At the r2SCAN+rVV10 level, the reaction O-GaEt2* + H2O2 → O-GaEt(OEt)* + H2O (oxidant's insertion; following O-H* + GaEt3 → O-GaEt2* + C2H6; the grafted Ga is bonded to one O and one OH of the surface) on (010)-oriented β-Ga₂O₃ with a hydroxylated surface, 5.8 terminal and 5.8 bridge-bonded OH per nm² (cell cross-section 1.37 nm² parallel to the surface) shows a formed Ga-O bond length in the final state (FS) of 1.89 Å and a formed C-O bond length in the final state (FS) of 1.44 Å. According to r2SCAN+rVV10, the reaction La-O-H* + GaMe3 → La-O-GaMe2* + CH4 (next cycle's ligand exchange; following O-H* + LaCp3 → O-La(C5H5)2* + CpH and then O-La(C5H5)2* + H2O → O-La(C5H5)(OH)* + CpH and then O-La(C5H5)(OH)* + H2O → O-La(OH)2* + CpH; the grafted La is bonded to two O and two OH of the surface) on (101)-oriented alpha-cristobalite SiO₂ with a silanol number of 4.9 OH/nm2 (all single silanols) (calculated in a cell of 1.63 square nanometers) (remark: the starting surface has a lower form) has an equilibrium length of the product's newly created Ga-O bond of 1.78 Å.